Q: What does DFT (PBE) give for trigonal NbHfCN (P3m1)?
A: The formation energy per atom is -1.1 eV/atom.

Task: estimate the PET-OMAD-S (machine-learned potential) result for hexagonal NbTaP2 (P-6m2).
Answer: formation energy per atom -0.6 eV/atom